Computed values

At the HSE level, AgBrF$_3$ in P1, no. 1 shows a calculated VBM–CBM gap of 1.80 eV.
According to HSE, C$_{10}$H$_{16}$N$_8$O$_3$ in I4$_1$, no. 80 has a calculated VBM–CBM gap of 4.16 eV.
According to r²SCAN, TiP4O12 in C2/c has a calculated VBM–CBM gap of 2.41 eV.
At the HSE level, CaCrO(AsO4) in P212121 shows a calculated VBM–CBM gap of 3.64 eV.